Calculated properties

Compound & Space group & System & Theory & Surface energy γ [J/m2] \\
\hline
orthorhombic Ra₂IrO₅(101) & Pnma & - & r2SCAN+rVV10 & 0.7 \\
W3NiB3 & Cmcm & (130) surface, no spin & r2SCAN meta-GGA & 3.0 \\
Ti5In4Ga & P4/mmm & (110) surface & r2SCAN meta-GGA & 1.2 \\
cubic Hg₃S₂F₂(100) & I2₁3 & - & r2SCAN+rVV10 & 0.6 \\